Simulation summary

[DD-RSH-CAM] GaAl3P4 (P-43m), Ru on Al's site, an ordered alloy (remark: a charge may not be stable): lowest charge state that is stable = -2 e
[DD-RSH-CAM] CaF2 (Fm-3m), Re on Ca's site (remark: a charge may not be stable; a further charge may be stable): lowest charge state that is stable = -5 e